{"formula": "tetragonal Cs1 Na1 Po1", "sg": "P4/nmm", "xc": "PET-MAD-S 1.6 (machine-learned potential)", "average volume per atom [A^3/atom]": 42.5}